DFT (r2SCAN) gives a neutral nitrogen vacancy (V_N) in orthorhombic Li5CoN3 (space group C2221) (N-rich) an E_f of 0.8 eV.
DFT (r2SCAN) gives a neutral tin vacancy (V_Sn) in cubic Hf4Pt4InSn3 (space group P-43m) (Sn-rich) an E_f of 3.7 eV.
DFT (r2SCAN) predicts that a neutral selenium vacancy (V_Se) in triclinic Li2Mo3Se4 (space group P1) (Se-rich) has an E_f of 3.5 eV.
r2SCAN+rVV10 predicts that a neutral indium vacancy (V_In) in rhombohedral In3Se4 (space group R-3m) (In-rich) has an E_f of 0.4 eV.
r2SCAN+rVV10 gives a neutral silver vacancy (V_Ag) in monoclinic Cs10Ag5MnTa4Te20 (space group C2/c) (Ag-rich) an E_f of 1.2 eV.
DFT (r2SCAN) gives a neutral manganese vacancy (V_Mn) in orthorhombic MnPd2 (space group Pnma) (Mn-rich) an E_f of 2.7 eV.
DFT (r2SCAN) gives a neutral gadolinium vacancy (V_Gd) in monoclinic La4Gd12Al16O47 (space group Pm) (Gd-rich) an E_f of 3.1 eV.
DFT (r2SCAN) gives a neutral oxygen vacancy (V_O) in pyrochlore Tl2Ir2O7 (O-rich) an E_f of 0.3 eV.
DFT (r2SCAN) gives a neutral nitrogen vacancy (V_N) in tetragonal Mn8TaSi7N16 (space group I-4) (N-rich) an E_f of 2.7 eV.
DFT (r2SCAN) gives a neutral copper vacancy (V_Cu) in rhombohedral Nb2CuAl3 (space group R-3m) (Cu-rich) an E_f of 2.1 eV.
DFT (r2SCAN) gives a neutral oxygen vacancy (V_O) in monoclinic Zr4As2O13 (space group C2) (O-rich) an E_f of 1.8 eV.
DFT (r2SCAN) gives a neutral N vacancy in MgBe2Al2N4 (space group P-3m1) (N-rich) an E_f of 5.6 eV.
DFT (r2SCAN) gives a neutral nitrogen vacancy (V_N) in hexagonal Be3AlN3 (space group P63/mmc) (N-rich) an E_f of 6.4 eV.
DFT (r2SCAN) gives a neutral N vacancy in Li23Zr12N23 (space group R3) (N-rich) an E_f of 4.3 eV.
r2SCAN+rVV10 gives a neutral silver vacancy (V_Ag) in trigonal Rb2AgPbBiTe4 (space group P3m1) (Ag-rich) an E_f of 0.3 eV.
DFT (r2SCAN) predicts that a neutral copper vacancy (V_Cu) in orthorhombic Cs6Cu3FeTa2Se4S8 (space group Fddd) (Cu-rich) has an E_f of 1.6 eV.